First-principles data

Mg4AlGaO7 [P6_3/mmc, #194] | r2SCAN meta-GGA | formation energy -2.78 eV atom⁻¹
Sc2CF2 [R-3m, #166] | TASK | CBM effective mass 0.75 m_e
SnP [Cmc21] | HSE06+D3(BJ) | theoretical energy gap 1.26 eV
Ag3Pd3Sn2 [R3m, #160], +4.5% shear strain between [0001] and [1-100] | r2SCAN meta-GGA | near-Fermi-level density of states (DOS, window half-width ≈ 0.2 eV) 0.307 states/eV per atom | E(ε) − E(0) 2.316 meV atom⁻¹ | σ_shear 0.953 GPa